Simulation summary

r2SCAN+U run on YCrWO6 (Pna2_1), calculated at 600 K finished: wavenumber below which modes carry 50% of the heat in a polycrystal with 100 nm grains = 79 cm^-1, wavenumber below which modes carry 90% of the heat in a polycrystal with 100 nm grains = 201 cm^-1
r2SCAN with spin–orbit coupling run on wurtzite-derived zinc titanium nitride, holes finished: absolute Seebeck coefficient S(T = 600 K) at doping level N = 1e+18 cm⁻³ = 779 μV K⁻¹, absolute Seebeck coefficient S(T = 600 K) at doping level N = 1e+19 cm⁻³ = 581 μV K⁻¹, absolute Seebeck coefficient S(T = 600 K) at doping level N = 1e+20 cm⁻³ = 383 μV K⁻¹, absolute Seebeck coefficient S(T = 600 K) at doping level N = 1e+21 cm⁻³ = 193 μV K⁻¹
r2SCAN meta-GGA run on MgZnO2 (I-42d) finished: largest squared electromechanical coupling factor for thickness-shear vibration = 11.9 %, highest transverse thin-film piezoelectric coefficient e_31,f = 0.79 C m⁻², maximum energy harvesting figure of merit = 10.2 GPa
r2SCAN meta-GGA run on RbAg(NO3)2 (P2_1/c) finished: root-mean-square displacement of Rb along one axis at 0 K = 0.054 Å, root-mean-square displacement of Ag along one axis at 0 K = 0.054 Å, root-mean-square displacement of N along one axis at 0 K = 0.062 Å, root-mean-square displacement of O along one axis at 0 K = 0.079 Å